Simulation summary

## trigonal ordered MoReS1.5Te2.5 in P3m1, No. 156, P = 1 GPa
DFT-HSE06 results
total magnetic moment per atom: 0.11 μ_B/atom

## Ti2NbTe4 in C2/m, +0.75% biaxial strain in the (001) plane
DFT-PBEsol results
total magnetic moment per atom: 0.10 μ_B/atom

## NbMn8Fe3 in P3m1
DFT-PBEsol results
remark: doubtful
total magnetic moment per atom: 0.24 μ_B/atom

## tetragonal Al4 Co1 Ni3 in P4/mmm, No. 123
DFT-r2SCAN results
total magnetic moment per atom: 0.16 μ_B/atom

## orthorhombic B1 C1 Cr2 Ta1 in Pmc21, No. 26, at the lattice parameters of TaMo2BC
DFT-r2SCAN results
total magnetic moment per atom: 0.61 μ_B/atom

## HfMnAu6 in C2/m, +2.4% uniaxial strain along [010]
DFT-HSE06 results
total magnetic moment per atom: 0.58 μ_B/atom

## pyrochlore Lu2Os2O7
MVS results
total magnetic moment per atom: 0.36 μ_B/atom

## tetragonal Fe1 Hf1 Mn1 Sn2 in I-4m2, No. 119
DFT-PBEsol results
total magnetic moment per atom: 1.04 μ_B/atom

## tetragonal Ag6 Al1 Co1 in P4/mmm, No. 123
PBEsol+SOC results
total magnetic moment per atom: 0.00 μ_B/atom

## cubic Ba2 Ir1 O6 Sr1 in Fm-3m, No. 225
MS2 results
total magnetic moment per atom: 0.30 μ_B/atom

## monoclinic Fe3 Sn4 in C2/m, No. 12, P = 1.5 GPa
DFT-r2SCAN results
total magnetic moment per atom: 0.00 μ_B/atom

## Ti3Ru in Fm-3m, at 10 GPa
AM05 results
total magnetic moment per atom: 0.00 μ_B/atom

## Ta3VMn4Co8 in Pm-3m
rMS-RPBEl results
total magnetic moment per atom: 1.50 μ_B/atom

## tetragonal Fe2 O9 Pb3 Ru1 in P4/mmm, No. 123
DFT-PBEsol results
total magnetic moment per atom: 0.48 μ_B/atom

## hexagonal Li6 Ti1 Y2 in P6/mmm, No. 191
HISS results
total magnetic moment per atom: 0.21 μ_B/atom

## tetragonal Cu1 Mn7 N2 in P4/mmm, No. 123
DFT-PBEsol results
remark: doubtful
total magnetic moment per atom: 0.50 μ_B/atom

## SrRhAg2F8 in I-4m2
DFT-HSE06 results
total magnetic moment per atom: 0.08 μ_B/atom

## cubic Cr5 Cu1 Se8 in F-43m, No. 216
r²SCAN-L results
total magnetic moment per atom: 1.07 μ_B/atom

## monoclinic Ir7 Ni3 in C2/m, No. 12
DFT-PBEsol results
remark: doubtful
total magnetic moment per atom: 0.10 μ_B/atom

## trigonal Ni4 Pt1 Rh5 in P3m1, No. 156, ε = -3.6% along [0001], all other strain components zero
DFT-r2SCAN results
total magnetic moment per atom: 0.55 μ_B/atom

## rhombohedral Mn1 Se8 W3 in R-3m, No. 166
OFR2 results
total magnetic moment per atom: 0.17 μ_B/atom

## VMo2O8 in C2/m, on the lattice of TaMo2O8
DFT-PBEsol results
total magnetic moment per atom: 0.09 μ_B/atom

## tetragonal C1 Cr2 Pt1 W1 in P4/mmm, No. 123, at the lattice parameters of WCr2PtN
DFT-PBEsol results
total magnetic moment per atom: 0.00 μ_B/atom

## tetragonal Co1 W8 in I4/mmm, No. 139, at the lattice parameters of V8Co
DFT-PBEsol results
total magnetic moment per atom: 0.10 μ_B/atom

## MnZn3Te2Se2 in Cmm2, on the lattice of MnNi3Te2Se2
DFT-PBEsol results
total magnetic moment per atom: 0.62 μ_B/atom

## rhombohedral Al1 Co2 Cu5 in R-3m, No. 166, +0.75% [0001] uniaxial strain
DFT-PBEsol results
total magnetic moment per atom: 0.39 μ_B/atom

## Rb2MnFeC6N6 in Fm-3m, +0.5% uniaxial strain along [111]
r²SCAN-L results
total magnetic moment per atom: 0.06 μ_B/atom

## monoclinic Co4 Cu5 Ni1 in P2/m, No. 10, +1.6% [100] uniaxial strain
DFT-PBEsol results
total magnetic moment per atom: 0.70 μ_B/atom

## monoclinic Al1 Ba1 O6 Ti2 in Cm, No. 8
AM05 results
total magnetic moment per atom: 0.09 μ_B/atom

## cubic C2 Co6 Ga1 Mg1 in Fm-3m, No. 225, -1.5% [111] uniaxial strain
BEEF-vdW results
total magnetic moment per atom: 0.11 μ_B/atom

## cubic Fe5 Gd3 O12 in Ia-3d, No. 230
DFT-r2SCAN results
total magnetic moment per atom: 2.30 μ_B/atom
experiment: saturation moment per atom = 0.8 μB (garnet)

## ferberite (FeWO4)
HSEsol results
total magnetic moment per atom: 0.67 μ_B/atom